Calculated properties

wurtzite indium(III) nitride in No. 186, interstitial lithium (Li_i), with the pure elements as reservoirs / rev-vdW-DF2 with HSE06 band edges (remark: an unsure finite-size correction; a lower state may be missing; not checked against measurements) / ΔHf (EF = E_VBM + Eg/2) -1.29 eV / most stable charge state with the Fermi level at midgap 1 e
ordered Mg0.5Zn0.5O in No. 26, interstitial molybdenum (Mo_i), an ordered alloy, with the pure elements as reservoirs / r2SCAN with HSE06 band edges (remark: a lower state may be missing; an unsure finite-size correction; not checked against measurements) / ΔHf (EF = E_VBM + Eg/2) 3.65 eV / most stable charge state with the Fermi level at midgap 2 e
ordered Mg0.75Cd0.25Te in No. 215, interstitial fluorine (F_i), an ordered alloy, with the pure elements as reservoirs / HSE06 hybrid DFT (remark: a lower state may be missing; not checked against measurements) / ΔHf (EF = E_VBM + Eg/2) -3.53 eV / most stable charge state with the Fermi level at midgap -1 e / E_f(q = +1, EF = E_VBM) -3.21 eV / E_f(q = -1, EF = E_VBM) -2.16 eV
ordered ZnSe0.25S0.75 in No. 215, interstitial fluorine (F_i), an ordered alloy, with the pure elements as reservoirs / rev-vdW-DF2 with HSE06 band edges (remark: a lower state may be missing; not checked against measurements) / ΔHf (EF = E_VBM + Eg/2) -2.15 eV / most stable charge state with the Fermi level at midgap -1 e
tungsten(VI) oxide in No. 14, nitrogen replacing oxygen (N_O), on the 4e site with 2 W neighbours at a mean 1.97 Å, with the pure elements as reservoirs / HSE06 hybrid DFT (remark: not checked against measurements) / ΔHf (EF = E_VBM + Eg/2) 2.74 eV / most stable charge state with the Fermi level at midgap 5 e / E_f(q = +6, EF = E_VBM) -5.51 eV / E_f(q = +5, EF = E_VBM) -5.17 eV / E_f(q = -1, EF = E_VBM) 6.42 eV
ordered Hf0.5Zr0.5O2 in No. 2, cerium replacing hafnium (Ce_Hf), an ordered alloy, with the pure elements as reservoirs / rev-vdW-DF2 with HSE06 band edges (remark: not checked against measurements) / ΔHf (EF = E_VBM + Eg/2) 1.09 eV / most stable charge state with the Fermi level at midgap 0.00 e
α-germanium monoselenide in No. 62, gold replacing germanium (Au_Ge), with the pure elements as reservoirs / r2SCAN+rVV10 with HSE06 band edges (remark: not checked against measurements) / ΔHf (EF = E_VBM + Eg/2) 0.85 eV / most stable charge state with the Fermi level at midgap -1 e
ordered In0.5Al0.5P in No. 115, germanium replacing indium (Ge_In), with the pure elements as reservoirs / rev-vdW-DF2 with HSE06 band edges (remark: not checked against measurements) / ΔHf (EF = E_VBM + Eg/2) 0.64 eV / most stable charge state with the Fermi level at midgap 1 e
MgAl2O4 spinel in Fd-3m, P on Al's site, with the pure elements as reservoirs / rev-vdW-DF2 with HSE06 band edges (remark: not checked against measurements) / ΔHf (EF = E_VBM + Eg/2) 4.85 eV / most stable charge state with the Fermi level at midgap 2 e
BiSbTe3 in No. 10, calcium replacing antimony (Ca_Sb), an ordered alloy, with the pure elements as reservoirs / rev-vdW-DF2 with HSE06 band edges (remark: an unsure finite-size correction; not checked against measurements) / ΔHf (EF = E_VBM + Eg/2) -2.83 eV / most stable charge state with the Fermi level at midgap -1 e
ordered inverse spinel zinc orthostannate in No. 91, selenium replacing oxygen (Se_O), on the 8d site with 3 Zn + 1 Sn neighbours at a mean 2.04 Å, with the pure elements as reservoirs / HSE06 hybrid DFT (remark: not checked against measurements) / ΔHf (EF = E_VBM + Eg/2) 3.65 eV / most stable charge state with the Fermi level at midgap 0.00 e / E_f(q = +4, EF = E_VBM) -0.62 eV / E_f(q = +2, EF = E_VBM) 0.97 eV / E_f(q = 0, EF = E_VBM) 3.65 eV
ordered In0.25Al0.75As in No. 215, nitrogen replacing arsenic (N_As), an ordered alloy, with the pure elements as reservoirs / HSE06 hybrid DFT (remark: not checked against measurements) / ΔHf (EF = E_VBM + Eg/2) 0.75 eV / most stable charge state with the Fermi level at midgap 0.00 e / E_f(q = 0, EF = E_VBM) 0.75 eV / E_f(q = -2, EF = E_VBM) 4.98 eV